Compound	Method	Remark	E_m(Ti_Ru–V_Ru) along [1-210] [eV]	E_m(Ti_Ru–V_Ru) along [10-1-1] [eV]	Titanium interstitial or interstitialcy migration barrier in the [1-210] direction [eV]
grain-boundary diffusion of Ti along the (10-12)[1-210] symmetric tilt boundary of hcp Ru	DFT (PBEsol)	the same calculation in r2SCAN missed its lab check	2.28	2.83	0.53